Ba7In2Se6F8 (C2/m), holes / HSE06+SOC / absolute Seebeck coefficient S(T = 900 K) at doping level N = 1e+18 cm⁻³ 694 uV/K / absolute Seebeck coefficient S(T = 900 K) at doping level N = 1e+19 cm⁻³ 496 uV/K / absolute Seebeck coefficient S(T = 900 K) at doping level N = 1e+20 cm⁻³ 301 uV/K / absolute Seebeck coefficient S(T = 900 K) at doping level N = 1e+21 cm⁻³ 134 uV/K